- Sr3Pd4Bi2Sb2 (space group P-3m1, trigonal), neutral vacancy on the Pd sublattice (V_Pd) (3-fold site), relative to the pure elements, supercell of 44 atoms: MACE-MPA-0 (machine-learned potential) defect formation energy 0.96 eV
- TaNb3V2C3 (space group P3m1, trigonal), neutral vacancy on the vanadium sublattice (v_V) (site 1 of 2), 36 atoms per supercell: DFT-r2SCAN average outward displacement of the defect's nearest neighbors 0.072 Å, maximum atomic displacement in the host lattice 0.119 Å
- WMoS2Se2 (space group Pmm2, orthorhombic), I substituting for S (I_S) (next to 1 Mo and 2 W), 1-in-8 replacement: rVV10 substitution energy E_sub 2.01 eV
- ScClI2 (space group C2/m, monoclinic): rVV10 ΔHf -1.87 eV atom⁻¹
- Ru2RhCoAl4 (space group R3m, rhombohedral): r2SCAN+SOC calculated electronic band gap 0.00 eV
- HfV3In2C2 (space group P3m1, trigonal): DFT-r2SCAN volume 14.3 Å^3/atom
- Lu2Ni2In(100) slab (space group P4/mbm, tetragonal), 10.8 Å thick film: optPBE-vdW (remark: doubtful: it includes the strain energy of another functional's geometry) surface energy σ 1.44 J/m²
- SrPdP (space group Amm2): DFT (LDA) (remark: doubtful: it includes the strain energy of another functional's geometry) ΔHf -1.05 eV atom⁻¹
- Nb3Ru (space group P4/mmm, tetragonal), neutral vacancy on the Nb sublattice (V_Nb) (next to 4 Nb and 4 Ru), 32 atoms per supercell: DFT-r2SCAN density of states within about 0.4 eV of the Fermi energy 0.717 states/eV per atom
- MgZnSn3O8 (space group Cm, monoclinic), neutral vacancy on the O sublattice (V_O) (site 3 of 6), relative to the pure elements, supercell of 26 atoms: r2SCAN+rVV10 (remark: doubtful: it includes the strain energy of another functional's geometry) defect formation energy 4.23 eV
- ZrNbRuC(11-20) slab (space group P-6m2, hexagonal), 6.2 Å thick film: DFT-PBEsol work function 3.58 eV
- Au5Ag6Sn (space group Immm, orthorhombic): DFT-PBEsol lowest q = 0 optical phonon frequency ν_opt (minus sign if imaginary) 55.66 cm-1
- Nb2Mo2S7Se (space group P3m1), neutral S vacancy (site 6 of 7), 36-atom cell, from the pure elements: vdW-DF (remark: doubtful: it includes the strain energy of another functional's geometry) defect formation energy 3.01 eV
- IrAl3(010) slab (space group Pnma, orthorhombic), 11.5 Å thick film: DFT-HSE06 work function 3.67 eV
- BaAl2S2Se2 (space group Cccm), neutral Li interstitial, 42-atom cell, from the pure elements: DFT-PBEsol defect formation energy 0.73 eV
- In2Al2AsSb3 (space group P3m1, trigonal), neutral vacancy on the Al sublattice (V_Al) (next to 1 As and 3 Sb), 32 atoms per supercell: vdW-DF2 (remark: doubtful: the moment doesn't fit the electron count, so bands are partly filled on this k-mesh) total spin moment ms of the cell 0.527 μ_B, largest single-site spin moment (m_max) 0.041 μ_B
- Ba2Bi(100) slab (space group I4/mmm, tetragonal), 5.2 Å thick film: DFT-PBEsol surface energy σ 0.36 J/m²
- Hf4S(001) slab (space group P2/c, monoclinic), 8.6 Å thick film: rMS-RPBEl (remark: doubtful: it includes the strain energy of another functional's geometry) surface energy σ 1.98 J/m²
- Pt3TeS3Se2 (space group P3m1), O substituting for S (site 1 of 3), 1 in 12: r2SCAN+D3(BJ) a 3.678 Å, lattice parameter c 15.25 Å, average distance from the dopant site to its 3 nearest neighbors 2.250 Å, change in average atomic volume -1.112 %
- RbK2Bi (space group P-6m2), Ba substituting for K (next to 3 Bi and 6 K), 1 in 12: DFT-PBEsol (remark: doubtful: the moment doesn't fit the electron count, so bands are partly filled on this k-mesh) total spin moment ms of the cell 0.750 μ_B, largest single-site spin moment (m_max) 0.105 μ_B
- TaRh(001) slab (space group Pmma, orthorhombic), 9.6 Å thick film: DFT-PBEsol surface energy σ 2.63 J/m²
- CdZn3Sn2O8 (space group R-3m, rhombohedral), neutral Li interstitial defect (Li_i), relative to the pure elements, supercell of 28 atoms: DFT-HSE06 (remark: doubtful: it includes the strain energy of another functional's geometry) defect formation energy -0.14 eV
- Fe4CoIr7 (space group Cmmm, orthorhombic): DFT-r2SCAN (remark: not the ground state) mean nearest-neighbour (NN) distance of cobalt for a coordination number of 12 2.661 Å
- ScZrNi2 (space group Fm-3m, cubic): GAM volume 16.7 Å^3/atom